DFT results

When a free-standing (211) film of 5 cation layers cut from antipolar orthorhombic (Pbca) Hf0.5Zr0.5O2 (indexed on a 10.0 × 5.2 × 5.1 Å cell, Hf and Zr in alternate planes, with 4 × (O replaced by 2 F) on each face per 90 Å² cell) is calculated with r²SCAN+rVV10 (remark: not checked against measurements; the k-mesh can miss a band edge), the ionization energy of the surface with the higher vacuum level is 8.29 eV, the depth of the valence band maximum below the lower of the two surface vacuum levels is 8.22 eV, the electron affinity referenced to the higher of the slab's two vacuum levels is 3.81 eV, the lower-vacuum-level-side electron affinity is 3.74 eV and the calculated band-gap energy (counting any surface states) is 4.48 eV.
We ran rev-vdW-DF2 on atomic Cl adsorbed on Ni-terminated δ-Ni2Si(100) (axes b < a < c) precovered with 5.7 Cl per nm² (1.05 nm² surface supercell) and found that its net QTAIM charge on the adsorbate is -0.44 e, its adsorption-induced work function change is 0.01 eV and its ω_max of the adsorbate (harmonic) is 265 1/cm.
We ran r²SCAN-D4/SMD//B3LYP-D4 with 12 explicit outer waters on [Pt(NH₂OH)(H₂O)₃]²⁺(aq) ⇌ [Pt(NH₂OH)(OH)(H₂O)₂]⁺(aq) + H⁺(aq) (ligand, in any protonation state: hydroxylamine) (remark: the same calculation in ωB97M-V/SMD missed its lab check; the method's mean absolute error on like measurements is 2.6 log units) and found that its pK_a at 25 °C is -0.8.
When an O vacancy with added 2 H near the interface of monoclinic HfO2(001) on amorphous SiO2 (2.5 Å into the monoclinic HfO2 from interface 1) is calculated with HISS (remark: one site in one model; not checked against measurements), the passivation reaction energy (negative if exothermic) exchanging atoms with H2 molecules (Fermi level at mid-gap of monoclinic HfO2) is -1.38 eV.
When the reaction Pt(PF3)2* → Pt(PF3)* + PF3* on Pt(111) is calculated with optB88-vdW//rev-vdW-DF2 (remark: the same calculation in rev-vdW-DF2 missed its lab check; the barrier may be far too high, as the top wasn't joined to the reactant; no saddle, as the path falls straight to the products), the activation energy along the proposed path, from the adsorbed reactant is 0.36 eV.
When Ca on Y's site next to Ge on Y's site in cubic Y2O3 (Ia-3) (charge +1, spin 1/2, on the Y site with 6 O at a mean 2.28 Å and the Y site with 6 O at a mean 2.28 Å, about C1 symmetry, nucleus: Ge with 4 O at 1.79 to 1.82 Å, part of the defect, 2.93 Å from the atom with the most spin) is calculated with r²SCAN on HSE06 geometries (remark: the isotropic part lacks core polarization), the ⁷³Ge Fermi contact hyperfine interaction is 1.31 MHz and the anisotropic ⁷³Ge hyperfine coupling constant b (A∥ = a + 2b) is 0.05 MHz.
When the C_{O}-Ca_{Ga} associate in monoclinic gallium(III) oxide (lowest-energy configuration for each charge state) is calculated with HSE06 (remark: not checked against measurements), the relaxation volume ΔV_rel of the 0 charge state is 14.2 Å3.
When the aqueous cleavage of the Si-Sb bond of SiH2(OH)-SbH2 (a cluster model of antimony-doped silicon) by F⁻ with NH4⁺ (3 further explicit waters, etchant at 1 mol/L, its parts already together, associative path) is calculated with PBE0-D3(BJ)/SMD//B3LYP-D4 (remark: this method missed its lab check; in ωB97M-V/SMD it lies below a neighboring minimum, so is no barrier from that side), the Gibbs free energy of TS2 (Si–Sb bond cleavage) relative to the separated reactants at 25 °C is 21.6 kJ mol⁻¹.